First-principles data

## intermetallic Ti3TaNi12 in #123
r2SCAN results
R(450 nm): 68 %
R(550 nm): 61 %
R(633 nm): 68 %
R(650 nm): 68 %

## intermetallic Nb2V3Al in #194
r2SCAN results
niobium electric field gradient (V_zz): -1.93 ×10²¹ V/m²
Nb-site field-gradient asymmetry parameter: 0.00
size of the Nb NMR quadrupolar coupling C_Q: 15.0 MHz
highest NQR transition frequency for Nb: 2.49 MHz
vanadium electric field gradient (V_zz): 3.55 ×10²¹ V/m²
V-site field-gradient asymmetry parameter: 0.15

## layered Li2MnO3 in C2/m
r2SCAN+U results
magnetic moment: 0.00 μB/atom

## Pt8Cu3B2 in C2/m
r2SCAN results
nearest-neighbour bond length d(Pt–B): 2.03 Å
nearest-neighbour bond length d(Pt–Cu): 2.59 Å

## intermetallic Zr2Zn15Al2 in #166
r2SCAN results
minimum Zn–Zn interatomic distance: 2.46 Å
minimum Al–Al interatomic distance: 2.63 Å
nearest-neighbour bond length d(Zr–Al): 3.00 Å

## L21 YbAu2In
r2SCAN results
remark: metallic, and in good metals electrons carry most of the heat
K/G: 4.25
longitudinal wave speed c_L: 2.88 km/s
transverse speed of sound: 1.22 km/s
Debye velocity: 1.38 km/s
θ_Debye: 149 K
minimum lattice contribution to the thermal conductivity: 0.39 W/m-K

## Co2MnSe6 in C2/m
r2SCAN+rVV10 results
nearest-neighbour bond length d(Co–Se): 2.35 Å
nearest-neighbour bond length d(Mn–Se): 2.44 Å

## Si2C2H3Cl5 in P-1
r2SCAN+rVV10 results
K/G: 1.87
longitudinal wave speed c_L: 3.01 km/s
transverse speed of sound: 1.68 km/s
Debye velocity: 1.87 km/s
θ_Debye: 211 K
minimum lattice contribution to the thermal conductivity: 0.51 W/m-K

## Cs2Na(CO3)2 in R-3m
r2SCAN results
calculated energy band gap: 0.00 eV

## lithium silver vanadium selenide Li2AgVSe4 in #82
r2SCAN shifted to the HSE06 gap results
static refractive index n(0): 2.76
high-frequency dielectric constant ε_∞: 7.60
n at 589 nm: 4.12
Δn(λ → ∞): 0.136
refractive-index anisotropy at 589 nm: 0.461
direct optical absorption onset E_onset at 1 μm⁻¹: 1.86 eV

## C12H9Cl4N2O2 in #2
r2SCAN+rVV10 shifted to the HSE06 gap results
static refractive index n(0): 2.13
high-frequency dielectric constant ε_∞: 4.54
n at 589 nm: 1.93
Δn(λ → ∞): 0.658
refractive-index anisotropy at 589 nm: 0.981
direct optical absorption onset E_onset at 1 μm⁻¹: 1.27 eV

## SrMoAsO6 in #149
r2SCAN+U results
elastic stiffness constant C11: 255 GPa
elastic stiffness constant C12: 138 GPa
elastic stiffness constant C13: 51.6 GPa
elastic stiffness constant C33: 113 GPa
elastic stiffness constant C44: 37.2 GPa
elastic stiffness constant C15: 19.6 GPa